DFT results

formula; case; theory; remark; shift of the vacuum level by the adsorbate (relative to the adsorbate-free surface) [eV]
dehydrated a-SiO2 (strained, exposed Si sites, 1.4 free OH nm⁻²); intact adsorbed trimethyl(pyrrolidino)silane, surface coverage 0.69 nm⁻²; r2SCAN on r2SCAN+rVV10 geometries; "one small patch, and a learned potential made the glass; the surface is metastable, as it has a lower form"; -1.20